First-principles data

trigonal AgAlS2 in P3m1, #156 / r2SCAN meta-GGA / shear modulus 33 GPa / Young's modulus 88 GPa
Ca11Al14O32 in C2 / HSE06 hybrid DFT / volume 15.2 Å³/atom